Simulation summary

formula & space group & system & theory & remark & result \\
\hline
isolated Zn adatom on Co(0001) & - & - & RPBE & the same calculation in r2SCAN+rVV10 missed its lab check on metal adatoms & adsorption energy from the free atom (negative if bound) -0.919 eV \\
OH-terminated α-quartz SiO$_2$(0001) with 9.7 OH nm⁻² as geminal silanols & - & N atom (in C11H25HfN3; bonded to H, 2 C and Hf; donating an H bond to O; N-C 1.47 to 1.48 Å, N-Hf 2.39 Å) of reacted HfCp(NMe2)3 (turned into C11H25HfN3 (with H2 from the slab, on O)), surface coverage 0.70 nm⁻² & HSE06 ΔSCF on r²SCAN+rVV10 geometries & its lab check passed, but had no case like this; other products may be lower & core-level N 1s binding energy (from the vacuum level of the adsorbate-free surface, calibrated to one measured line) 406.22 eV \\
β-Si3N4(0001) with 6.0 NH2 and 6.0 NH per nm² & - & band of the rock of NH2 bonded to Si (2 modes per cell) at the reacting site before the step N-H* + Si(nPr)Cl3 → N-Si(nPr)Cl2* + HCl, 1.5 nm² cell & DFT-PBEsol & not checked against measurements; less sure, as it couples to atoms that were held; rough, from few k-points & infrared intensity (per cell, summed over both in-plane directions) 140 km/mol \\
diffusion of the Si self-interstitial in bulk NiSi2 & - & - & DFT (r2SCAN) & this method missed its lab check; the defect's lowest form includes an antisite, and might come apart & migration barrier 1.13 eV \\
oxygen interstitial (O_i) in low-density amorphous InGaZnO$_4$, density 5.53 g/cc & - & site hosting a peroxide anion at net defect charge 0, cation–O distances 2.09 Å (Zn) and 2.12 Å (In) for one atom, 2.14 Å (Zn) and 2.15 Å (In) for the other, electron chemical potential at the CBM, ½O$_2$ reference state & DD-PBE0 & a learned potential made the glass; not checked against measurements, and a related check on crystals missed; one site in one model & formation energy (charge 0) 0.89 eV; formation energy (charge -2) -2.92 eV \\
the gas-phase dissociation InCpMe2⁺ → InCpMe⁺ + CH3 & - & - & ωB97M-V//ωB97X-D3(BJ) & not checked against measurements & dissociation energy at 0 K 0.90 eV \\
antipolar o-HfO$_2$ (Pbca) with Ti substituted at 6.25% of the cation sites & - & in-plane cell vectors of the polar phase's (111) plane scaled by -1% biaxial strain, own orientation of lowest energy, one special quasi-random Hf$_{30}$Ti$_2$O$_{64}$ cell & HSE06 on r²SCAN+rVV10 geometries & not checked against measurements & energy relative to the polar Pca21 film -16.9 meV per formula unit \\
pair of neutral Cl and Au atoms in vacuum & - & lowest-lying state found, unrestricted orbitals & scalar-relativistic r²SCAN & - & expectation value of S² (0.3 Å apart) 0.00; expectation value of S² (0.35 Å apart) 0.00; expectation value of S² (0.4 Å apart) 0.00; expectation value of S² (0.45 Å apart) 0.00; expectation value of S² (0.5 Å apart) 0.00; expectation value of S² (0.6 Å apart) 0.00 \\
aluminum nitride & P6$_3$mc & Ti replacing Al at the I$_1$ fault, (0001) plane,, charge state +1 & DFT (r2SCAN) & not checked against measurements & segregation energy (on the site nearest the fault plane, negative if bound, from the side of the polar fault on which the guest's energy is lower) 0.052 eV; segregation energy (on the lowest site near the fault, negative if bound, from the side of the polar fault on which the guest's energy is lower) 0.010 eV \\
bare Cu(111) & - & reaction [CH3O3S]* + Hf(NMe2)4 → NMe2* + [CH3O3S]Hf(NMe2)3* (Hf(NMe2)4 = tetrakis(dimethylamido)hafnium) at a full inhibitor layer of methanesulfonic acid (bound by MeSO3H → CH3SO3* + ½ H2; 5.4 per nm²), 1.48 nm² cell & optB88-vdW//r²SCAN+rVV10 & not checked against measurements; a surface atom is drawn up, over an unknown barrier; includes a rearrangement of the surface; the reference layer relaxed to a lower form & reaction energy (from the separated reactants to the adsorbed products) -1.23 eV \\
gas-phase dissociative ionization e⁻ + Mo(CO)(CNMe) → Mo(CNMe)⁺ + CO + 2 e⁻ & - & CNMe: methyl isocyanide & r²SCAN-D4//ωB97X-D3(BJ) & not checked against measurements; a ground state's spin is unsure & thermochemical threshold energy at 0 K 7.36 eV \\
P42/nmc tetragonal ZrO$_2$, Al on 6.25% of cation sites, compensating O vacancies on 1.56% of O sites & - & in-plane cell vectors of the polar phase's (001) plane scaled by -3% biaxial strain, own orientation of lowest energy, one special quasi-random Zr$_{30}$Al$_2$O$_{63}$ cell & DFT-PBEsol & the same calculation in r2SCAN+rVV10 missed its lab check & mean static permittivity (at fixed strain) 37.8; static permittivity normal to the film (at fixed strain, with its fourfold axis along the film's normal) 19.8; lowest principal static permittivity (at fixed strain) 19.8; middle principal static permittivity (at fixed strain) 39.9; highest principal static permittivity (at fixed strain) 53.6 \\
additional O atom in a-Ta$_{50}$Si$_{20}$N$_{30}$ & - & top of the lowest-barrier long-range migration path in one cell, tantalum neighbors at 2.02, 2.17 and 2.27 Å & DFT (r2SCAN) & a learned potential made the glass & Bader charge of O -1.25 e; rough partial volume of O 8.4 Å³; largest displacement of a host atom (one of Si) 1.08 Å \\
one Zn atom on a free-standing 1H-MoS$_2$ sheet missing one complete MoS_6 trigonal prism & - & - & HSE06+rVV10 on r²SCAN+rVV10 geometries & the same calculation in r2SCAN+rVV10 missed its lab check; the empty opening is metastable & binding energy (at its deepest site, against the free atom, positive if bound) 3.92 eV; energy relative to an adatom on the pristine sheet (at its deepest site) -3.71 eV \\
O vacancy near the amorphous HfO$_2$/amorphous InGa$_3$Zn$_2$O$_8$ interface & - & 5.0 Å deep in the a-InGa$_3$Zn$_2$O$_8$ layer measured from interface 1, bonded to 2 Ga and 1 Zn & TASK & one site in one model; one charge is only metastable; includes a wider rearrangement of the stack; a lower structure may be missing; the same calculation in HSE06 missed its lab check & transition level above valence band of amorphous InGa3Zn2O8 (+2/+1) 4.01 eV \\
amorphous Ga-Zn oxide (Ga:Zn = 2:1) & - & Zn atom (bonded to 4 O; 3.03 Å from the defect) at an O vacancy (charge +2; the missing O was bonded to 2 Ga and 2 Zn; nearest metals Ga at 1.8 Å, Zn at 2.3 Å, Zn at 2.6 Å, Ga at 2.6 Å and Zn at 3.0 Å) & LAK on r²SCAN geometries & such values missed their lab check; a learned potential made the glass; includes a lasting rearrangement of the glass & quadrupole coupling C_Q of ⁶⁷Zn -20.8 MHz \\